Computed values

Ru (0001), bare, reaction [C5H14NSi]* + Ru(EtCp)2 → EtCp* + [C5H14NSi]Ru(EtCp)* (Ru(EtCp)2 = bis(ethylcyclopentadienyl)ruthenium) at a full inhibitor layer of (dimethylamino)trimethylsilane (bound by SiMe3(NMe2) → SiC5H14N* + ½ H2; 1.9 per nm²), A = 1.57 nm², P = 10 Pa by transition-state theory on optB88-vdW//r2SCAN+rVV10 (remark: not checked against measurements; from a constrained structure, not a true saddle; the final products' energy is unknown; with estimated vibrations) -> log₁₀ of the net reaction rate per surface site (s⁻¹) at 150 °C, side reactions ignored -48.4, log₁₀ of the net reaction rate per surface site (s⁻¹) at 250 °C, side reactions ignored -39.5, log₁₀ of the net reaction rate per surface site (s⁻¹) at 350 °C, side reactions ignored -33.4
bare Co(0001), reaction SiMe3(NMe2) → C5H14NSi* + H* (by C-H scission; SiMe3(NMe2) = (dimethylamino)trimethylsilane), 0.84 nm² cell, gas at 10 Pa by transition-state theory on rev-vdW-DF2//r2SCAN+rVV10 (remark: this method missed its lab check on sticking probabilities; assumes that the H is carried off) -> log₁₀ of the net reaction rate per surface site (s⁻¹) at 150 °C, side reactions ignored 3.8, log₁₀ of the net reaction rate per surface site (s⁻¹) at 250 °C, side reactions ignored 3.0, log₁₀ of the net reaction rate per surface site (s⁻¹) at 350 °C, side reactions ignored 2.5, log₁₀ of the net reaction rate per surface site (s⁻¹) at 450 °C, side reactions ignored 2.1
a-SiO<sub>2</sub> with an OH site density of 4.1 sites/nm², reaction [C4H10O3P]* + Ru(PhEt)(Et-chd) → [C4H10O3P]Ru(PhEt)* + Et-chd (Ru(PhEt)(Et-chd) = (1-ethyl-1,4-cyclohexadiene)(ethylbenzene)ruthenium) at a full inhibitor layer of butylphosphonic acid (bound by BuPO3H2 + OH* → PC4H10O3* + H2O; 3.4 per nm²), A = 1.45 nm², P = 10 Pa by transition-state theory on optB88-vdW//r2SCAN+rVV10 (remark: not checked against measurements; no saddle was found; one patch of a glass that a learned potential made; the products lie above the transition state; the slab has a lower form; with estimated vibrations) -> log₁₀ of the net reaction rate per surface site (s⁻¹) at 150 °C, side reactions ignored -26.4, log₁₀ of the net reaction rate per surface site (s⁻¹) at 250 °C, side reactions ignored -20.6, log₁₀ of the net reaction rate per surface site (s⁻¹) at 350 °C, side reactions ignored -16.6
amorphous Ta2O5 with 4.7 OH per nm², reaction HfCp2Cl2 → HfC10H10Cl* + Cl* (HfCp2Cl2 = dichlorobis(cyclopentadienyl)hafnium), 1.27 nm² cell, gas at 10 Pa by transition-state theory on HSE06-D3(BJ)//r2SCAN+rVV10 (remark: r2SCAN+rVV10 missed its lab check on sticking probabilities; one patch of a glass that a learned potential made; other bonds change too; the product can fall back, so it assumes a further step that takes 1 s; the slab has a lower form; with estimated vibrations) -> log₁₀ of the net reaction rate per surface site (s⁻¹) at 150 °C, side reactions ignored 1.6, log₁₀ of the net reaction rate per surface site (s⁻¹) at 250 °C, side reactions ignored 1.3, log₁₀ of the net reaction rate per surface site (s⁻¹) at 350 °C, side reactions ignored 0.0, log₁₀ of the net reaction rate per surface site (s⁻¹) at 450 °C, side reactions ignored -2.0
bare TiN(100), reaction [CH3O]* + Mo(PhEt)2 → [CH3O]Mo(PhEt)* + PhEt (Mo(PhEt)2 = bis(ethylbenzene)molybdenum) at a full inhibitor layer of trimethoxy(propyl)silane (bound by Si(nPr)(OMe)3 → SiC5H13O2* + CH3O*; 1.7 per nm²), less one molecule per cell,, 1.78 nm² cell, gas at 10 Pa by transition-state theory on optB88-vdW//r2SCAN+rVV10 (remark: not checked against measurements; from a constrained structure, not a true saddle; its electronic state is in doubt; with estimated vibrations) -> log₁₀ of the net reaction rate per surface site (s⁻¹) at 150 °C, side reactions ignored -17.5, log₁₀ of the net reaction rate per surface site (s⁻¹) at 250 °C, side reactions ignored -14.5, log₁₀ of the net reaction rate per surface site (s⁻¹) at 350 °C, side reactions ignored -12.5
amorphous Si3N4 with 4.3 NH2 and 4.3 NH per nm², reaction N-H* + SiMe3Cl → N-SiMe3* + HCl (SiMe3Cl = chlorotrimethylsilane), 1.16 nm² cell, gas at 10 Pa by transition-state theory on HSE06-D3(BJ)//r2SCAN+rVV10 (remark: r2SCAN+rVV10 missed its lab check on sticking probabilities; its edge-sharing tetrahedra may be unusually reactive; one patch of a glass that a learned potential made; the adsorbed by-product has given its proton to another atom; the slab has a lower form) -> log₁₀ of the net reaction rate per surface site (s⁻¹) at 150 °C, side reactions ignored -5.7, log₁₀ of the net reaction rate per surface site (s⁻¹) at 250 °C, side reactions ignored -4.9, log₁₀ of the net reaction rate per surface site (s⁻¹) at 350 °C, side reactions ignored -4.3, log₁₀ of the net reaction rate per surface site (s⁻¹) at 450 °C, side reactions ignored -3.9
W (110), bare, reaction Mo(CO)6 → Mo(CO)5* + CO* at a full inhibitor layer of aniline (bound by aniline → C6H6N* + ½ H2; 2.0 per nm²), less one molecule per cell,, A = 1.48 nm², P = 10 Pa by transition-state theory on optB88-vdW//r2SCAN+rVV10 (remark: not checked against measurements; from a constrained structure, not a true saddle; other bonds change too; with estimated vibrations) -> log₁₀ of the net reaction rate per surface site (s⁻¹) at 150 °C, side reactions ignored 4.2, log₁₀ of the net reaction rate per surface site (s⁻¹) at 250 °C, side reactions ignored 4.2, log₁₀ of the net reaction rate per surface site (s⁻¹) at 350 °C, side reactions ignored 4.1
Cu (111), bare, reaction HfCl4 → HfCl3* + Cl* at a full inhibitor layer of pyridine (bound by pyridine → C5H4N* + ½ H2; 4.7 per nm²), A = 1.48 nm², P = 10 Pa by transition-state theory on rev-vdW-DF2//r2SCAN+rVV10 (remark: not checked against measurements; the inhibitors move aside, over an unknown barrier; the product can fall back, so it assumes a further step that takes 1 s; with estimated vibrations) -> log₁₀ of the net reaction rate per surface site (s⁻¹) at 150 °C, side reactions ignored -20.9, log₁₀ of the net reaction rate per surface site (s⁻¹) at 250 °C, side reactions ignored -19.2, log₁₀ of the net reaction rate per surface site (s⁻¹) at 350 °C, side reactions ignored -18.1
Cu<sub>2</sub>O(100) with a bridging OH density of 5.6 nm⁻², as a model of the native oxide on Cu, reaction O-[C4H12NSi]* + Hf(NMe2)4 → O-Hf(NMe2)3* + [C4H12NSi]NMe2 (Hf(NMe2)4 = tetrakis(dimethylamido)hafnium) at a full inhibitor layer of bis(dimethylamino)dimethylsilane (bound by SiMe2(NMe2)2 + H* → SiC4H12N* + C2H7N; 1.4 per nm²), A = 1.43 nm², P = 10 Pa by transition-state theory on optB88-vdW//r2SCAN+rVV10 (remark: not checked against measurements; a higher saddle may lie on the way; an unconfirmed saddle; other bonds change too; with estimated vibrations) -> log₁₀ of the net reaction rate per surface site (s⁻¹) at 150 °C, side reactions ignored -13.7, log₁₀ of the net reaction rate per surface site (s⁻¹) at 250 °C, side reactions ignored -12.2, log₁₀ of the net reaction rate per surface site (s⁻¹) at 350 °C, side reactions ignored -11.0
amorphous Al2O3 with 7.2 OH per nm², reaction O-H* + MoOF4 → O-MoOF3* + HF at a full inhibitor layer of bis(dimethylamino)dimethylsilane (bound by SiMe2(NMe2)2 + H* → SiC4H12N* + C2H7N; 1.8 per nm²), less one molecule per cell,, 1.11 nm² cell, gas at 10 Pa by transition-state theory on optB88-vdW//r2SCAN+rVV10 (remark: not checked against measurements; its electronic state is in doubt; one patch of a glass that a learned potential made; the slab has a lower form; with estimated vibrations) -> log₁₀ of the net reaction rate per surface site (s⁻¹) at 250 °C, side reactions ignored 4.2, log₁₀ of the net reaction rate per surface site (s⁻¹) at 400 °C, side reactions ignored 4.2, log₁₀ of the net reaction rate per surface site (s⁻¹) at 550 °C, side reactions ignored 4.1
Mo (110), bare, reaction Mo(NMe2)4 → C8H23MoN4* + H* (by C-H scission; Mo(NMe2)4 = tetrakis(dimethylamido)molybdenum) at a full inhibitor layer of acetylacetone (enol) (bound by Hacac → C5H7O2* + ½ H2; 3.3 per nm²), A = 1.54 nm², P = 10 Pa by transition-state theory on r2SCAN+rVV10 (remark: not checked against measurements; a product has no bond to the surface, and might desorb; an unconfirmed saddle; assumes that the H is carried off; with estimated vibrations) -> log₁₀ of the net reaction rate per surface site (s⁻¹) at 150 °C, side reactions ignored -23.2, log₁₀ of the net reaction rate per surface site (s⁻¹) at 250 °C, side reactions ignored -19.8, log₁₀ of the net reaction rate per surface site (s⁻¹) at 350 °C, side reactions ignored -17.5
disordered RuO2 layer on Ru(0001), with 3.8 OH per nm² (a model of ruthenium's native oxide), reaction O-H* + Ru(EtCp)2 → O-Ru(EtCp)* + EtCpH (Ru(EtCp)2 = bis(ethylcyclopentadienyl)ruthenium) at a full inhibitor layer of (dimethylamino)trimethylsilane (bound by SiMe3(NMe2) + H* → SiC3H9* + C2H7N; 2.5 per nm²), less one molecule per cell,, 1.57 nm² cell, gas at 10 Pa by transition-state theory on r2SCAN+rVV10 (remark: not checked against measurements; an unconfirmed saddle; its electronic state is in doubt; one patch of a glass that a learned potential made; the separated products may be too high; with estimated vibrations) -> log₁₀ of the net reaction rate per surface site (s⁻¹) at 150 °C, side reactions ignored -21.8, log₁₀ of the net reaction rate per surface site (s⁻¹) at 250 °C, side reactions ignored -18.0, log₁₀ of the net reaction rate per surface site (s⁻¹) at 350 °C, side reactions ignored -15.3